{"compound": "Ni-for-Si substitution at the β-Si3N4(0001)/Si-terminated CoSi2(111) CSL interface", "system": "solute replacing Si, d = 0.7 Å from the interface plane, solute density 1/0.49 nm⁻², coincidence cell 4:1, twist 0°, ε(Si3N4) = -1.2%, -1.2%", "method": "r²SCAN", "remark": "not checked against measurements; an idealized interface, with no sites tried inside the Si3N4; depends on the coverage, as the cell is narrow", "segregation energy from a substitutional site in bulk CoSi2 (negative if bound) [eV]": 0.26}
{"compound": "substitutional Cl on the Co sublattice at the Σ5 (310)/[001] STGB in fluorite CoSi2", "system": "solute on the Co site 1.2 Å away from the interface plane, boundary area of 0.89 nm² per solute atom", "method": "r²SCAN", "remark": "not checked against measurements", "segregation energy from a substitutional site in bulk CoSi2 (negative if bound) [eV]": -0.59}
{"compound": "substitutional Cu on the Co site at the coincidence-site interface of Si-terminated CoSi2(111) and elemental Ru(0001)", "system": "most open Co lattice site, one substitutional solute per 0.86 nm² of interface, 7:13 surface-cell coincidence, 5.2° rotation between lattices, Ru strain 2% / 2%", "method": "r²SCAN", "remark": "not checked against measurements; an idealized interface, with no sites tried inside the Ru", "segregation energy from a substitutional site in bulk CoSi2 (negative if bound) [eV]": -0.23}
{"compound": "Al substituting for Co at the coincidence interface of Si-terminated CoSi2(111) with bcc Ta(110)", "system": "most open Co lattice site, one substitutional solute per 1.22 nm² of interface, 5:8 surface-cell coincidence, 24.7° rotation between lattices, Ta strain 0.5% / -1.5%", "method": "r²SCAN", "remark": "not checked against measurements; an idealized interface, with no sites tried inside the Ta", "segregation energy from a substitutional site in bulk CoSi2 (negative if bound) [eV]": -0.74}
{"compound": "Cl substituting for Co at the coincidence interface of Si-terminated CoSi2(111) with Ti(0001)", "system": "one solute atom per 0.86 nm², matched at 7:12 surface cells, rotated by 10.9°, Ti strained by -2.2% and -2.2%", "method": "r²SCAN", "remark": "not checked against measurements; an idealized interface, with no sites tried inside the Ti; the partner has distorted; a lower, rearranged form isn't counted; may depend strongly on the coverage; the host has moments that may be an artifact; the interface was relaxed in a higher electronic state", "segregation energy from a substitutional site in bulk CoSi2 (negative if bound) (most stable site) [eV]": -0.44}